Task: estimate the r2SCAN meta-GGA result for CaF5Pt [C2/c, #15].
Answer: largest spin moment within a sphere 0.44 μB, mean spin splitting in the top 1 eV of filled states 0.003 eV, mean spin splitting in the bottom 1 eV of empty states 0.003 eV and best other order less best altermagnet -0.1 meV per magnetic atom

Q: What does r2SCAN meta-GGA give for the Mössbauer signal from 99Ru nuclei in CoRuSi [P4/nmm, #129]?
A: The isomer shift against Ru metal (Ru) is -0.49 mm/s, the quadrupole coupling (Ru) is -0.74 mm/s, the field gradient Vzz (Ru) is -9.53 ×10²¹ V/m² and the field gradient's asymmetry (Ru) is 0.00.

Task: estimate the r2SCAN+rVV10 result for MoS2Se2W [P-3m1, #164].
Answer: mean Bader basin volume (W) 13.0 Å³, mean Bader basin volume (Mo) 13.4 Å³, mean Bader basin volume (Se) 23.2 Å³ and mean Bader basin volume (S) 21.5 Å³

Task: estimate the r2SCAN meta-GGA result for Ni4Pt3 [I4/mmm, #139].
Answer: colour CIELAB (L*) 86, colour CIELAB (a*) 1, colour CIELAB (b*) 4 and colour CIELAB (C*) 5

Task: estimate the r2SCAN meta-GGA result for BiO8S2Tl [R-3, #148].
Answer: r2SCAN gap without the coupling 4.75 eV

Q: What does r2SCAN meta-GGA give for Au [R-3m, #166]?
A: The interband ε2 (0.5 eV) is 5.2, the interband ε2 (0.75 eV) is 2.3, the interband ε2 (1 eV) is 1.6, the interband ε2 (1.25 eV) is 2.2, the interband ε2 (1.5 eV) is 2.2 and the interband ε2 (2 eV) is 2.8.

Q: What does r2SCAN meta-GGA give for GaLa2Sn [P21/m, #11]?
A: The plasma frequency is 2.51 eV, the rms Fermi velocity is 4.15 ×10⁵ m/s, the resistivity times mean free path is 35.1 ×10⁻¹⁶ Ω m², the lowest plasma frequency is 1.68 eV, the highest plasma frequency is 3.54 eV and the resistivity times mean free path along best axis is 17.9 ×10⁻¹⁶ Ω m².

Q: What does r2SCAN+U give for CaFe2NpO6 [P1]?
A: The formation energy is -2.46 eV/atom.

Q: What does r2SCAN meta-GGA give for S3Yb2 [Pnma, #62]?
A: The sizes of spin moments (with spin-orbit coupling, Yb) is 0.59 μB.

Task: estimate the r2SCAN meta-GGA result for AgO4PZn [P21/c, #14].
Answer: mean Bader basin volume (Ag) 20.5 Å³, mean Bader basin volume (Zn) 10.9 Å³, mean Bader basin volume (P) 2.8 Å³ and mean Bader basin volume (O) 15.5 Å³

Task: estimate the r2SCAN meta-GGA result for IrO8Ru3 [Immm, #71].
Answer: bulk modulus 265 GPa

Q: What does r2SCAN meta-GGA give for WRu3 [P-6m2]?
A: The mean Bader charge (W) is 0.46 e and the mean Bader charge (Ru) is -0.15 e.

Task: estimate the r2SCAN meta-GGA result for Ca2RhSbO6 [P21/c].
Answer: field gradient Vzz (Ca) -2.58 ×10²¹ V/m², field gradient's asymmetry (Ca) 0.26, quadrupole coupling size (Ca) 2.54 MHz, highest NQR line (Ca) 0.542 MHz, field gradient Vzz (Rh) 0.64 ×10²¹ V/m² and field gradient's asymmetry (Rh) 0.87

Task: estimate the r2SCAN+rVV10 result for AgBa2Pd3Sb4 [P-4m2, #115].
Answer: permittivity at 633 nm (ε1) -4.0 and permittivity at 633 nm (ε2) 7.7

Task: estimate the r2SCAN meta-GGA result for Ba3Rh4Sn4 [I-43m, #217].
Answer: states at Fermi level with spin-orbit coupling 0.51 per eV per atom

Q: What does r2SCAN+rVV10 give for AsGd [Fm-3m, #225]?
A: The states at the Fermi level is 0.082 per eV per atom.